PBEsol run on Ba2UCrO6 in Fm-3m finished: calculated Eg = 0.68 eV
ωB97X run on C4H3ClN2 in P2_1/c finished: calculated Eg = 9.58 eV
HSE06 run on Zr4Ir4Si3Ge in Pm finished: calculated Eg = 0.00 eV
B3LYP run on Cu2CdGeTe4 in I-42m, under biaxial strain of +2.4% in the (001) plane, other dimensions fixed finished: calculated Eg = 0.78 eV
r2SCAN run on Y2Sc2BiTe3 in Cmmm finished: calculated Eg = 0.00 eV
PBEsol run on TiReCo4 in F-43m finished: calculated Eg = 0.00 eV
PBEsol run on Ti3Ru4Ni2Al3 in P-3m1 finished: calculated Eg = 0.00 eV
HSE06 run on ScMnBr5 in C2/c finished: calculated Eg = 3.90 eV
GW (G₀W₀@r2SCAN) run on MnS6F2 in C2/m, antiferromagnetic order between adjacent (010) planes finished: calculated Eg = 3.11 eV
LDA run on K2N2Cl in C2/m, +0.75% uniaxial strain parallel to [100] finished: calculated Eg = 0.00 eV
evGW0@r2SCAN run on Pb5S2Se2Te in C2/m, -0.75% uniaxial strain parallel to [010] finished: calculated Eg = 0.75 eV
vdW-DF-cx run on ordered InP0.2As0.8 in Imm2, biaxial ε∥ = +1.5%, (100) plane finished: calculated Eg = 0.00 eV
HSE06 run on Ba3ZrTi2O9 in Cmmm, P = 6 GPa finished: calculated Eg = 3.59 eV
HSE12 run on YBr3 in R-3 finished: calculated Eg = 5.64 eV
mBEEF run on TaWNbC3 in P3m1 finished: calculated Eg = 0.00 eV
PBEsol run on BaPd2Sb2 in I4/mmm, +1.2% uniaxial strain along [100] finished: calculated Eg = 0.00 eV